DFT results

In3AlP2As2 [C2], neutral native In interstitial, pure-element reservoirs, 32-atom supercell / PET-OMat-S (machine-learned potential) / formation energy E_f: 2.9 eV
V2Ru3Fe3 [R3m] / DFT-PBEsol / DOS near EF (about ±0.4 eV): 0.837 states/eV per atom / DOS spin polarization near EF: -7.93 % / largest atomic spin magnetic moment: 2.909 Bohr magnetons